DFT results

theta-aluminium oxide (C2/m), +2.4% uniaxial deformation along [100] by r2SCAN -> computed band gap 5.49 eV; vs measured: unstrained Al2O3 (θ, C2/m): band gap 7.4 eV
SrLa₂Hg₃ (P4/mmm), [100], [001] shear strain component = +1.5% by HSE06 -> computed band gap 0.00 eV
CaH₂ (calcium hydride) (Fm3̄m) by HSE12 -> computed band gap 1.39 eV
ordered Y₂Mg₀.₅Zn₀.₅ (P4/mmm) by OFR2 -> computed band gap 0.00 eV
ordered Mg₀.₄Zn₀.₆S₀.₂Se₀.₈ (R3m), (101̄0) biaxial strain, ε∥ = +1.6%, ε⊥ = 0 by r2SCAN+D3(BJ) -> computed band gap 2.05 eV
Ba2P (I41/amd), on the lattice of Sr2P by HSE06 -> computed band gap 0.00 eV
Mo (molybdenum), +3% uniaxial deformation along [001] by HSE12s -> computed band gap 0.00 eV; vs measured: unstrained Mo (Im-3m): band gap 0 eV (a metal, no gap)
TlF (P4/nmm) by HSE06 -> computed band gap 3.59 eV
Ag₂SnSSe₂ (Cmc2₁) by HSE06 -> computed band gap 0.84 eV
KCdPO₄ (I4̄) by GW (G0W0 from r2SCAN) -> computed band gap 6.10 eV
Hg₃Be₂Se₅ (R3m) by optPBE-vdW -> computed band gap 0.00 eV
rhombohedral barium titanium oxide, uniaxial [11̄00] strain of -2.4%, laterally clamped by ωB97X -> computed band gap 8.59 eV; vs measured: unstrained BaTiO3 (perovskite, P4mm): band gap 3.3 eV (approximate)
Y₂ScRh₃Ni₃In₃ (Imm2), (010) biaxial strain, ε∥ = +1%, ε⊥ = 0 by HSE06 -> computed band gap 0.00 eV
ordered In₀.₇₅Ga₀.₂₅Se (R3m) by RS-DDH -> computed band gap 1.16 eV
Hf₂AsTe₂ (C2/m) by r2SCAN+D3(BJ) -> computed band gap 0.00 eV
BaBiO2Br (I4mm), on the lattice of BaBiO2I by GW (G0W0 from r2SCAN) -> computed band gap 2.83 eV
ScAuSi (F4̄3m) by WC -> computed band gap 0.37 eV
CsNO₃ (cesium nitrate) (Pmmn) by HLE16 -> computed band gap 3.57 eV
Na₂Bi₂O₂SSe (P4mm) by HISS+SOC -> computed band gap 1.78 eV
NiAs-type MgTe (P63/mmc), +3% shear strain between [1-100] and [11-20] by DSH -> computed band gap 1.68 eV; vs measured: unstrained MgTe (phase not stated): band gap 3.49 eV
Rh2ZnAl (Fm-3m), +1% uniaxial strain along [001] by HISS -> computed band gap 0.00 eV
Ta₆Cu₃Ag (Amm2) by HSEsol+SOC -> computed band gap 0.00 eV
MnAu₂Ga (Fm3̄m), +1.2% uniaxial deformation along [110] by HISS -> computed band gap 0.00 eV
ordered Rb₀.₅K₀.₅BrF (Cmcm), ε_biax = +1.5% in the (100) plane by optB86b-vdW -> computed band gap 1.99 eV
Sr₂Cu₂MgO₂S₂ (I4/mmm) by HISS -> computed band gap 3.49 eV
zinc-blende Si₀.₅Ge₀.₅ (F4̄3m) by PBE0-1/3 -> computed band gap 2.21 eV; vs measured: Si0.5Ge0.5 (alloy, amorphous): optical gap 1.45 eV (film, hydrogenated a-Si,Ge:H, about 50 at.% Ge, glow discharge, Tauc plot)
CaInGaTe₄ (I4̄) by TASK -> computed band gap 1.51 eV
ordered InSbSe₀.₅S₀.₅Te₂ (P2/m) by MGGAC -> computed band gap 0.00 eV
Rb₃NbSe₄ (I4̄3m) by HSE06 -> computed band gap 2.70 eV
Na₂Ga₂OSe₃ (C2), -1% uniaxial deformation along [010] by HISS+SOC -> computed band gap 3.22 eV
HfTaCu (P4/mmm) by HSE06 -> computed band gap 0.00 eV
WSnS₂Se₂ (P3̄m1), in the unit cell of VSnS₂Se₂ by HSE06 -> computed band gap 0.00 eV